Simulation summary

With PBE, we obtain for LaAlTa2O8 [C2] (+1% biaxial strain in the (100) plane) a volume of 14 Å³ per atom.
Calculations on SnSi₅C₆ [P3m1] (-1.5% uniaxial strain along [11-20]) with GFN1-xTB (tight binding) yield a computed smallest direct gap of 2.424 eV.